First-principles data

r2SCAN+SOC run on ordered Hg₀.₂Zn₀.₈Se₀.₄Te₀.₆ in R3m, (11-20) face, 8.5 Å thick film (remark: doubtful: it includes the strain energy of another functional's geometry) finished: surface energy = 0.22 J/m2
GGA-PBEsol run on MgSc₃Fe₂ in P4/mmm, (101) face, 11.9 Å thick film finished: surface energy = 1.67 J/m2
GGA-PBEsol run on AgSbS₂ in Pnma, (100) face, 12.4 Å thick film finished: surface energy = 0.36 J/m2
r²SCAN run on TiFe₃Al₂ in P4/mmm, (101) face, 10.9 Å thick film (remark: doubtful: it includes the strain energy of another functional's geometry) finished: surface energy = 2.26 J/m2
HSE run on Ti₄C₂PSe in P-6m2, (11-20) face, 4.8 Å thick film (remark: doubtful: it includes the strain energy of another functional's geometry) finished: surface energy = 2.26 J/m2
GGA-PBEsol run on Nb₂BAs in P6₃/mmc, (11-20) face, 5.0 Å thick film finished: surface energy = 2.85 J/m2
HSE run on MnFe₅Ni₄ in P4mm, (110) face, 6.9 Å thick film (remark: doubtful: it includes the strain energy of another functional's geometry) finished: surface energy = 1.63 J/m2
MACE-MPA-0 (machine-learned potential) run on LiFeN in Pmn2₁, (100) face, 7.1 Å thick film finished: surface energy = 1.18 J/m2
r2SCAN+SOC run on Hf₂Ti₃Ge₄ in P2₁/c, (100) face, 12.9 Å thick film (remark: doubtful: it includes the strain energy of another functional's geometry) finished: surface energy = 1.74 J/m2
r²SCAN run on Sc₅NiAg₄ in P4/mmm, (110) face, 9.3 Å thick film finished: surface energy = 1.21 J/m2
r²SCAN run on Hf₈C₂N₃ in C2/m, (100) face, 10.5 Å thick film finished: surface energy = 3.00 J/m2
BEEF-vdW run on BaMoF₆ in R-3m, (11-20) face, 11.2 Å thick film (remark: doubtful: it includes the strain energy of another functional's geometry) finished: surface energy = 0.17 J/m2